Simulation summary

InGaZnO4 (space group R3m) doped with 3.1×10²¹ cm⁻³ Ta on 25% of the In sites, crystal with separate Ga and Zn layers, neutral dopants in a periodic supercell, undoped r2SCAN lattice parameters, without SOC; r2SCAN (remark: not checked against measurements; its carriers are neither clearly free nor bound); doping-induced valence band edge shift (aligned at the host cores) 0.043 eV; spectral weight PKm(k) of the valence band edge state 97 %; Ta character at the top of the valence band 0.1 %; valence band edge spin splitting (minority minus majority) 0.001 eV; doping-induced conduction band edge shift (aligned at the host cores) 0.047 eV; band-unfolding weight of the CBM state 93 %
gaseous SnClI⁻, doublet, anion of: chloroiodotin; ωB97X-D3(BJ); Hirshfeld charge on Sn -0.16 e; Hirshfeld charge on Cl -0.42 e; Hirshfeld charge on I -0.42 e; Hirshfeld Nα − Nβ for the Sn atom 0.87; Hirshfeld Nα − Nβ for the Cl atom 0.06; Hirshfeld Nα − Nβ for the I atom 0.07
Ti–Se pair (neutral atoms, isolated), lowest electronic state found, head-on collision, vs. center-of-mass energy; scalar-relativistic CCSD(T) (remark: not checked against measurements; less sure, as one determinant describes the pair poorly); minimum internuclear distance at a collision energy of 100 eV 1.030 Å
the reaction MoO2Br2(g) + 3 SiH4(g) → MoSi2(s) + SiBr2(g) + 4 H2(g) + 2 H2O(g); RPBE//rev-vdW-DF2 (remark: this method missed its lab check, putting depositions too far uphill); electronic reaction energy ΔEr -0.66 eV; Gibbs reaction energy at 200 °C, all gases at 1 bar each -2.10 eV; Gibbs reaction energy at 300 °C, all gases at 1 bar each -2.44 eV; Gibbs reaction energy at 400 °C, all gases at 1 bar each -2.78 eV
Zn at the Cu(111)‖3C-SiC(111) coincidence interface, SiC being Si-terminated, one impurity atom per 0.72 nm², near-coincidence match of 13:9 surface cells, in-plane rotation 13.9°, misfit accommodated by straining SiC -1.4% and -1.4%; PBEsol (remark: the same calculation in r2SCAN missed its lab check; an idealized interface, with no sites tried inside the SiC; the conductor would break within itself first); Δ(2γ_int) per solute atom in the Rice-Wang model, solute on the Cu fracture surface (negative = embrittling) -0.25 eV
the gas-phase dissociative ionization e⁻ + MoMe2 → MoMe⁺ + CH3 + 2 e⁻; CCSD(T)//ωB97X-D3(BJ) (remark: not checked against measurements); thermodynamic threshold energy at 0 K 9.66 eV
bixbyite In2O3 in Ia-3, Ca on In's site, charge -1, on the In site with 6 O at 2.18 Å, atom: O with 3 In at 2.09 to 2.20 Å and 1 Ca at 2.31 Å, 2.3 Å from the defect; HSE06 ΔSCF on r2SCAN geometries (remark: such values missed their lab check); change in oxygen 1s binding energy from its perfect-crystal value -0.70 eV
the reaction CH3N(CH2)CH3* → N(CH3)2* + CH2* on Al-terminated Al3Ta(110); RPBE//rev-vdW-DF2; ETS − EIS, with the adsorbed reactant as initial state 1.53 eV
first transition state (TS1) for HF2⁻ attack on Si(OH)F2-OSiH3 (a cluster representing SiO2) leading to Si–O bond rupture in water, 1 further explicit water, etchant at 1 mol/L, associative path; at this point: Si-F forms and H transfer; B3LYP-D4/C-PCM; Si–O distance to the leaving group 1.619 Å; imaginary-mode frequency νi (magnitude) 182 cm^-1; interatomic distance r(Si-F) for the developing bond 2.276 Å; attack angle relative to the bond to the leaving group 81 degrees
gas-phase dissociation InH2(OMe) → InH2 + OCH3; B2GP-PLYP-D3(BJ)//ωB97X-D3(BJ) (remark: not checked against measurements); bond cleavage energy at 0 K 3.38 eV
α-cristobalite SiO2(101) with 4.9 single silanols per nm², reaction Al-O-H* + HfCl4 → Al-O-HfCl3* + HCl (next cycle's ligand exchange; following O-H* + AlMe3 → O-AlMe2* + CH4 and then O-AlMe2* + H2O → O-AlMe(OH)* + CH4 and then O-AlMe(OH)* + H2O → O-Al(OH)2* + CH4; the grafted Al is bonded to one O and one OH of the surface), 1.63 nm² cell; transition-state theory on HSE06-D3(BJ)//r2SCAN+rVV10 (remark: r2SCAN+rVV10 missed its lab check on barriers; the products lie above the transition state); base-10 logarithm of the rate constant (s⁻¹) at 100 °C, with the adsorbed state as the initial state -0.5; base-10 logarithm of the rate constant (s⁻¹) at 200 °C, with the adsorbed state as the initial state 2.4; base-10 logarithm of the rate constant (s⁻¹) at 300 °C, with the adsorbed state as the initial state 4.4; base-10 logarithm of the rate constant (s⁻¹) at 400 °C, with the adsorbed state as the initial state 5.7
the reaction CHCHCHC* + O* → CCHCHC* + OH* on Ni(111); harmonic transition-state theory on rev-vdW-DF2 (remark: this method missed its lab check on barriers); common logarithm of the rate constant of the forward reaction in s⁻¹ per site, at 200 °C and unit coverages -0.4; common logarithm of the rate constant of the forward reaction in s⁻¹ per site, at 300 °C and unit coverages 2.1; common logarithm of the rate constant of the forward reaction in s⁻¹ per site, at 400 °C and unit coverages 3.9; log10 of the reverse rate constant in s⁻¹ at 300 °C, per site at unit coverages 3.2
gaseous Sn(OH)3, name: trihydroxotin; binary-encounter-Bethe (BEB) theory on Hartree-Fock orbitals with an ωB97M-V threshold (remark: not checked against measurements); total electron-impact ionization cross section at 70 eV 8.34 Å²; total electron-impact ionization cross section at 100 eV 8.41 Å²; total electron-impact ionization cross section at 200 eV 7.05 Å²; total electron-impact ionization cross section at 500 eV 4.33 Å²; total electron-impact ionization cross section at 1000 eV 2.67 Å²
rutile germanium(IV) oxide in P42/mnm, germanium–oxygen divacancy (V_Ge–V_O), charge -1, spin 1/2, about Cs symmetry, nucleus: Ge with 6 O at 1.87 to 1.90 Å, 1.9 Å from the atom with the most spin; HSE06 (remark: the isotropic part lacks core polarization); isotropic ⁷³Ge hyperfine constant 11.6 MHz; b(⁷³Ge) (hyperfine tensor with A∥ = a + 2b) 0.28 MHz
Si(100)-(2×1), with one F on each dimer atom, etch step (*Si)2(*SiF)GeF + HF(g) → (*Si)(*SiF)GeF2 + *SiH (HF breaking the Ge-Si back bond; Ge in place of the reacting Si atom), 1.18 nm² cell; transition-state theory on r2SCAN+rVV10 (remark: this method missed its lab check on barriers); log10 of the rate in s⁻¹ at which a free site reacts over the barrier with the gas at 1 Torr, 25 °C -16.9; log10 of the rate in s⁻¹ at which a free site reacts over the barrier with the gas at 1 Torr, 250 °C -8.4; log10 of the rate in s⁻¹ at which a free site reacts over the barrier with the gas at 1 Torr, 600 °C -3.8; base-10 logarithm of the forward rate constant in s⁻¹ at 25 °C, with the adsorbed state as the initial state -16.0; base-10 logarithm of the forward rate constant in s⁻¹ at 250 °C, with the adsorbed state as the initial state -3.7; base-10 logarithm of the forward rate constant in s⁻¹ at 600 °C, with the adsorbed state as the initial state 2.9
Si-terminated TiSi(210) slab (bulk axes b < c < a) with adsorbed cyclic CH(SiI3)CHCHCHCH; detailed balance with unit sticking on optB88-vdW//rev-vdW-DF2 (remark: the same calculation in rev-vdW-DF2 missed its lab check on binding energies); log10 of the desorption rate constant in s⁻¹ at 200 °C -5.1; log10 of the desorption rate constant in s⁻¹ at 300 °C -1.1; log10 of the desorption rate constant in s⁻¹ at 400 °C 1.7